Sc4Co3Ir [Pmmm] by DFT (r2SCAN) => mean Bader atomic volume of scandium 10.4 Å^3, mean Bader atomic volume of cobalt 19.8 Å^3, mean Bader atomic volume of iridium 25.4 Å^3
V5BiO10 [#12] by hybrid DFT (HSE06) => calculated E_gap 0.95 eV
CaLa4Co2 [P-1] by DFT (r2SCAN) => magnitude of the Co quadrupole coupling constant 109 MHz, highest ν_NQR(Co) 23.3 MHz
Zn5Rh6V [#65] by DFT (r2SCAN) => ε_2 at 3 eV excluding the intraband (Drude) term 18, ε_2 at 5 eV excluding the intraband (Drude) term 6.0
MoNa3O3N [#31] by DFT (r2SCAN) => electron DOS effective mass 2.7 m0, 300 K effective density of conduction-band states N_C 1.1e+20 cm⁻³, energy offset of the second conduction band from the first 0.00 eV, hole effective mass m_h* 9.8 m0, m*_DOS,h 15 m0, N_V (300 K) 1.5e+21 cm⁻³
RhPt2B [Cm] by DFT (r2SCAN) => bare Drude plasma energy 5.37 eV, lowest principal unscreened plasma frequency 4.33 eV, lowest plasmon energy 22.69 eV, quasi-static Q_LSPR (−ε_1/ε_2) at 633 nm 0.49, solar-weighted absorptance of an optically thick sample 32 %, T_lum (film thickness 10 nm) 24 %
Au12Ba [#139] by DFT (r2SCAN) => N(E_F) 0.22 per eV per atom
Fe11CrSi4 [#166] by DFT (r2SCAN) => maximum spin moment within an atomic sphere 2.70 μB
WVTi [#2] by DFT (r2SCAN) => Ti spin moment magnitude (with SOC) 0.37 μB
Zn2La2Ca [#127] by DFT (r2SCAN) => magnetic moment per atom 0.24 Bohr magnetons per atom
bismuthinite (bismuth trisulfide) [#62] by r2SCAN+rVV10 => calculated dE_g^dir/d ln V 1.78 eV, B 33.7 GPa; vs expt.: bulk modulus 36.6 GPa
MgSrGe [#189] by DFT (r2SCAN) => formation energy from the elements -0.59 eV per atom
CoNpC2 [#38] by DFT (r2SCAN) => Drude plasma energy ħΩ_p 1.29 eV, v_F,rms 1.42 ×10⁵ m/s, ρ_0λ product 48.8 ×10⁻¹⁶ Ω m², minimum unscreened plasma frequency 0.83 eV, plasma frequency along the direction where it is highest 1.62 eV, ρλ product along the best axis 36.4 ×10⁻¹⁶ Ω m²
SnGe2As4 [#111] by r2SCAN+rVV10 => ab-plane effective electron mass 0.21 m0, electron effective mass along the c axis 0.30 m0
K3Ga2As2 [Immm] by r2SCAN+rVV10 => N(E_F) 0.27 per eV per atom
RuAgCl6 [#148] by DFT (r2SCAN) => basal-plane hole effective mass 4.1 m0, hole mass parallel to the c-axis 6.9 m0